Compound & Space group & Case & Functional & Remark & Result \\
\hline
CsTiO6Cl & P312 & - & r2SCAN-L & - & atomic volume 15.6 Å³ per atom \\
orthorhombic BFS & Amm2 & - & PET-MAD-S 1.6+D3(BJ) (machine-learned potential) & - & ΔHf -1.61 eV per atom \\
orthorhombic Ni2W & Immm & - & HSE & doubtful: it includes the strain energy of another functional's geometry & ΔHf 0.06 eV per atom \\
SnBrI3 & P21 & at 1 GPa & r2SCAN+D3(BJ) & doubtful & lowest optical-branch frequency at the BZ center (negative for an imaginary mode) 11.80 1/cm \\
cubic Al3W & Pm-3m & keeping the TiAl3 lattice & WC & - & density of electronic states g(E) within roughly 0.2 eV on either side of the Fermi level 0.784 states/eV per atom; average electron speed at the Fermi level 4.067 10⁵ m/s \\
AlInN2 & Pmc21 & - & PBEsol on HSE06 bands with spin–orbit coupling & - & directionally averaged electron mobility at 300 K 744.7 cm²/Vs; μp at 300 K (isotropic average) 44.23 cm²/Vs \\
hexagonal Cr3Ge2Sn & P6/mmm & - & optB86b-vdW & - & atomic volume 15.8 Å³ per atom \\
BaCu4As2 & Cmmm & - & optB86b-vdW & - & density of electronic states g(E) within roughly 0.2 eV on either side of the Fermi level 0.384 states/eV per atom \\
Hf2InO & R3m & - & GGA-PBEsol & - & direction-averaged resistivity scaling figure of merit (ρ0λ) 16.31 10⁻¹⁶ Ω m²; in-plane ρ0 × λ (⊥ c) 18.53 10⁻¹⁶ Ω m²; ρλ product along [001] 13.15 10⁻¹⁶ Ω m²; ν (Hill average) 0.341; longitudinal wave speed cL in a polycrystal 4.115 km s⁻¹; polycrystalline transverse sound velocity 2.022 km s⁻¹ \\
orthorhombic NaNbS3 & Amm2 & - & r²SCAN & without LO-TO splitting & highest Γ-point phonon frequency 451 1/cm \\
cubic Cs2F6NaRh & Fm-3m & - & PET-MAD-S 1.6+D3(BJ) (machine-learned potential) & - & atomic volume 16.4 Å³ per atom \\
cubic GaPdSn & F-43m & - & TM & - & atomic volume 19.7 Å³ per atom \\
monoclinic Br5CrLi2O & Cm & - & revPBE0 & doubtful: it relaxed to a cell whose proportions differ from the given one's by over 8% & highest spin magnetic moment among all atomic sites 1.019 μ_B \\
Cd3HgSn4S4 & Cm & - & WC & doubtful: the cells may differ in a second way, such as a distortion that only some of them made, so their differences needn't come from the stated change & density of electronic states g(E) within roughly 0.4 eV on either side of the Fermi level 0.228 states/eV per atom \\
rhombohedral ordered Sc0.75Al0.25N & R-3m & - & HSE03 & - & theoretical bandgap energy 1.03 eV \\
rhombohedral Cl6In2NaY & R3 & keeping the NaScIn2Cl6 lattice & evGW@r2SCAN & - & theoretical direct band gap 6.207 eV \\
rhombohedral NSSc2 & R-3m & - & LDA (VWN) & - & density of electronic states g(E) within roughly 0.2 eV on either side of the Fermi level 0.341 states/eV per atom; average electron speed at the Fermi level 5.227 10⁵ m/s \\
TiAu2 & I4/mmm & +2.4% biaxial strain in the (100) plane, other dimensions held & r²SCAN & - & theoretical bandgap energy 0.00 eV \\
Tl3FBr2 & Immm & - & GGA-PBEsol & - & atomic volume 29.8 Å³ per atom \\
Pt6InGe & P4/mmm & - & GGA-PBEsol & - & theoretical bandgap energy 0.00 eV \\
monoclinic BiLaNa2S4 & P2/m & - & GGA-PBEsol & - & theoretical direct band gap 2.128 eV \\
orthorhombic C3NNb2Ti2 & Cmmm & - & AM05 & - & density of electronic states g(E) within roughly 0.2 eV on either side of the Fermi level 0.331 states/eV per atom \\
orthorhombic AlMg2Pd2 & Immm & +1.5% [001] uniaxial strain & HSE & - & atomic volume 17.6 Å³ per atom \\
hexagonal KRbS4Sc2 & P-6m2 & - & PET-OMAD-S (machine-learned potential) & - & atomic volume 22.8 Å³ per atom \\